Simulation summary

Within r2SCAN, GeSi5 (space group Imm2, orthorhombic) (-2.25% [010] uniaxial strain) is found to have an energy relative to the unstrained cell of 5.734 meV/atom and a uniaxial stress, positive in tension of -3.997 GPa.
Al2InN4Sc (space group R-3m, rhombohedral) (biaxial ε∥ = -1.2%, (0001) plane) was studied in r2SCAN, where its energy relative to the unstrained cell equals 5.516 meV/atom and its mean in-plane stress, positive in tension equals -7.107 GPa.
Al3GaN4 (space group R-3m, rhombohedral) (biaxial ε∥ = -3%, (0001) plane) was studied in PBEsol, where its energy relative to the unstrained cell equals 35.64 meV/atom and its mean in-plane stress, positive in tension equals -23.46 GPa.
Within PET-OMAD-S (machine-learned potential), BiO8Sb3 (space group C2, monoclinic) (biaxial ε∥ = +3%, (001) plane) is found to have an energy relative to the unstrained cell of 15.16 meV/atom and a mean in-plane stress, positive in tension of 6.056 GPa.
AlIrRhZn (space group F-43m, cubic) (biaxial ε∥ = -2.4%, (110) plane) was studied in SevenNet-l3i5 (machine-learned potential), where its energy relative to the unstrained cell equals 16.18 meV/atom and its mean in-plane stress, positive in tension equals -8.436 GPa.
In4MgO8Zn (space group F-43m, cubic) (-1.5% [111] uniaxial strain) was studied in r²SCAN+rVV10, where its energy relative to the unstrained cell equals 1.741 meV/atom and its uniaxial stress, positive in tension equals -2.915 GPa.
Pb4SSe2Te (space group P4/mmm, tetragonal) (biaxial ε∥ = +1%, (001) plane) was studied in GFN1-xTB (tight binding), where its energy relative to the unstrained cell equals 4.671 meV/atom and its mean in-plane stress, positive in tension equals 2.811 GPa.
Within MACE-MPA-0 (machine-learned potential), O3W (space group P-42_1m, tetragonal) (biaxial ε∥ = +1.5%, (001) plane) (remark: doubtful) is found to have an energy relative to the unstrained cell of 4.110 meV/atom and a mean in-plane stress, positive in tension of 3.362 GPa.